ScGe2SbTe5 in P3m1, neutral H interstitial, 36-atom cell, from the pure elements | SevenNet-l3i5 (machine-learned potential) (remark: doubtful: it includes the strain energy of another functional's geometry) | energy of formation 0.78 eV
Li3Al2GaO6 in P31m, (10-10) surface, 13.9 Å film | r2SCAN meta-GGA | valence band maximum below the vacuum level 6.16 eV
HfTa2Si6, (001)-oriented film, ~13 Å thick ({0001} of the parent hexagonal lattice), outermost Si replaced by V | DFT (PBE) | WF 4.97 eV
hexagonal AlB5N6 in #189 | r²SCAN+rVV10 | V/N 9.5 Å³/atom
rock-salt ZrN(001) surface, 4.6 Å thick | WC (remark: doubtful: it includes the strain energy of another functional's geometry) | surface energy γ 1.67 J/m²
Na4CuPdF8 in P-1 | r2SCAN meta-GGA | V/N 12.5 Å³/atom
BiSb3Te3Se3, 2D form | DFT (PBEsol) | ⟨dNN⟩ 2.869 angstrom | vertical distance between the top and bottom atoms 7.555 angstrom | cell length a 4.143 angstrom | lattice parameter b 7.144 angstrom | mean Te–neighbor distance (3 nearest neighbors) 3.022 angstrom | mean Se–neighbor distance (3 nearest neighbors) 2.881 angstrom
hexagonal FeSb in #194 | DFT (PBE) | mean density of states in a window of roughly ±0.2 eV centred on EF 0.965 states/eV per atom | mean Fermi speed 2.945 10⁵ m/s | spin polarization near the Fermi level -44.31 % | maximum local spin moment 1.376 μB
orthorhombic ZrSSe in #74, Se-site Te, substituted fraction x = 1/8 | HSEsol | theoretical maximum bandgap in the neighbourhood of the Fermi energy 0.484 eV | theoretical gap between the highest occupied and lowest unoccupied levels 0.484 eV; vs experiment: ZrSSe (P-3m1): band gap = 1.46 eV (single crystal, n-type, approximate)
rhombohedral InB2N3 in #167, 2D form, 3-layer stack | DFT-LDA | theoretical minimum direct band gap 1.989 eV
hexagonal ordered Si0.5Ge0.5 in #186 | DFT (PBEsol) | E_form 0.02 eV/atom
monoclinic InGa3Al2N6 in #8, neutral Ga monovacancy (site 1 of 3), 36-atom supercell | DFT-LDA | average outward displacement of the defect's nearest neighbors 0.246 angstrom | largest displacement of a host atom 0.283 angstrom